DFT results

Compound	Symmetry	Case	Functional	Median free path (heat carriers) [nm]	Median speed (heat carriers) [km/s]	Median lifetime (heat carriers) [ps]
cubic AlRhZrMg	No. 216	calculated at 600 K	DFT-r2SCAN	15	2.9	4.6
La2ScAlS6	P21/c	at 600 K	DFT-r2SCAN	12	2.6	4.4
3R-copper aluminum dioxide	-	calculated at 600 K	DFT-r2SCAN	21	5.0	3.6
CsLuSe2	R-3m	at 600 K	r2SCAN+rVV10	8.7	1.7	5.0
monoclinic Sr4NaSb3O12	No. 14	calculated at 300 K	DFT-r2SCAN	25	2.9	6.7
rhombohedral Sr6CdHfB6O18	No. 148	calculated at 300 K	DFT-r2SCAN	18	2.7	5.2
LaMnO4	P21/c	at 300 K	r2SCAN+U	14	2.3	4.7
MgCd4O5	I-4	at 300 K	DFT-r2SCAN	79	2.6	32
sulvanite-type copper tantalum selenide	-	calculated at 300 K	DFT-r2SCAN	150	1.8	75
Ba2ZnIrO6	Fm-3m	at 300 K	DFT-r2SCAN	17	2.6	6.6
ScGeSbO6	P42nm	at 600 K	DFT-r2SCAN	27	4.0	5.7
Ba3B2S6	C2/c	at 600 K	r2SCAN+rVV10	13	2.1	5.4
CsHoS2	R-3m	at 300 K	r2SCAN+rVV10	28	1.9	13
cubic Ir2ZnTe4	No. 227	calculated at 600 K	r2SCAN+rVV10	92	2.0	39
orthorhombic Al2Sr5As6	No. 55	calculated at 600 K	r2SCAN+rVV10	16	2.5	5.7
MnGe2F6	P21/c	at 300 K	r2SCAN+U	6.0	1.7	3.4
orthorhombic Sr3As4	No. 43	calculated at 600 K	r2SCAN+rVV10	16	2.1	6.6
SrTaO3	Pnma	at 300 K	DFT-r2SCAN	5.6	2.6	2.7
Ni2MnTi3(PO4)6	R3	at 300 K	r2SCAN+U	28	3.7	5.9
BaGd2Sc2O7	P42/mnm	at 600 K	DFT-r2SCAN	23	2.9	7.4
monoclinic SnCrO4	No. 12	calculated at 600 K	r2SCAN+U	20	4.0	4.4
monoclinic PdP2O7	No. 14	calculated at 300 K	DFT-r2SCAN	91	3.5	21
BP	R-3m	at 600 K	DFT-r2SCAN	99	6.2	16
tetragonal Ir3Si	No. 140	calculated at 300 K	DFT-r2SCAN	9.1	1.9	5.4